Holes in MoO3 (space group R3c) was studied in r2SCAN with spin–orbit coupling, where its maximum power factor per unit relaxation time (PF/τ) at 300 K equals 40 ×10¹⁰ W/(m K² s), its maximum power factor per unit relaxation time (PF/τ) at 600 K equals 67 ×10¹⁰ W/(m K² s) and its maximum power factor per unit relaxation time (PF/τ) at 900 K equals 77 ×10¹⁰ W/(m K² s).